Ni7Ge2Si2 [No. 156] was studied in DFT-PBEsol, where its average DOS within approximately ±0.4 eV of the Fermi level equals 0.516 states/eV per atom.
Within DFT-PBEsol, NbPb2 intermetallic [No. 70] is found to have an average DOS within approximately ±0.4 eV of the Fermi level of 0.564 states/eV per atom.
In2GaAs3 [C2/m] (on the lattice of In2GaSb3) was studied in PBEsol+D3(BJ), where its average DOS within approximately ±0.4 eV of the Fermi level equals 0.423 states/eV per atom.
NbW3S3Se5 [P3m1] (+2% biaxial strain in the (0001) plane, other dimensions held) was studied in GFN1-xTB (tight binding) (remark: doubtful: it relaxed to a cell whose proportions differ from the given one's by over 8%), where its average DOS within approximately ±0.4 eV of the Fermi level equals 0.347 states/eV per atom, its strain energy E_s equals 8.599 meV/atom and its direction-averaged in-plane stress σ_ip (positive for tension) equals 3.673 GPa.
Within WC, Sc6Se5 (scandium selenide) [No. 12] is found to have an average DOS within approximately ±0.4 eV of the Fermi level of 0.586 states/eV per atom.
Within HSEsol, HfZr2N3 (hafnium zirconium nitride) [No. 11] is found to have an average DOS within approximately ±0.4 eV of the Fermi level of 0.255 states/eV per atom.
Within DFT-r2SCAN, Nb2Co5NiAl4 intermetallic [No. 139] is found to have an average DOS within approximately ±0.4 eV of the Fermi level of 0.511 states/eV per atom, a Hill shear modulus of 114.3 GPa, an aggregate Young's modulus Y (VRH) of 289.0 GPa, an elastic constant C11 of 344.2 GPa, an elastic constant C12 of 124.3 GPa and an elastic constant C13 of 140.6 GPa.
GaB5N3As3 [No. 8] (in the GaB5N3P3 lattice) was studied in DFT-r2SCAN, where its average DOS within approximately ±0.4 eV of the Fermi level equals 0.154 states/eV per atom.
Within DFT-r2SCAN, ZrCd2 [I41/amd] (-0.75% biaxial strain in the (001) plane) is found to have an average DOS within approximately ±0.4 eV of the Fermi level of 0.853 states/eV per atom, a strain energy E_s of 0.933 meV/atom and a direction-averaged in-plane stress σ_ip (positive for tension) of -0.681 GPa.
W2V2Se3Te5 [No. 156] was studied in r2SCAN+rVV10, where its average DOS within approximately ±0.4 eV of the Fermi level equals 0.261 states/eV per atom, its spin polarization P close to the Fermi level equals 16.65 % and its maximum local spin moment equals 1.162 μ_B.
Within SCAN+rVV10, Sr3Sc2ZrO9 [P-3m1] is found to have an average DOS within approximately ±0.4 eV of the Fermi level of 0.722 states/eV per atom.
Cu4SnGeTe6 [Cm] (+1% uniaxial strain along [010]) was studied in DFT-HSE06, where its average DOS within approximately ±0.4 eV of the Fermi level equals 0.074 states/eV per atom.
Zn2AgS4 (zinc silver sulfide) [No. 227] was studied in TM, where its average DOS within approximately ±0.4 eV of the Fermi level equals 0.858 states/eV per atom.
PdCu4 intermetallic [No. 84] (-2.4% isotropic strain within the (001) plane) was studied in DFT-r2SCAN, where its average DOS within approximately ±0.4 eV of the Fermi level equals 0.316 states/eV per atom, its strain energy E_s equals 6.966 meV/atom and its direction-averaged in-plane stress σ_ip (positive for tension) equals -3.723 GPa.
MgMnCu2N (magnesium manganese copper nitride) [No. 123] was studied in DFT (LDA), where its average DOS within approximately ±0.4 eV of the Fermi level equals 0.428 states/eV per atom and its maximum local spin moment equals 2.334 μ_B.
Ba3Au2Zn2P4 (barium gold zinc phosphide) [No. 164] (-3% isotropic strain within the (0001) plane) was studied in optPBE-vdW, where its average DOS within approximately ±0.4 eV of the Fermi level equals 0.204 states/eV per atom and its direction-averaged in-plane stress σ_ip (positive for tension) equals -3.497 GPa.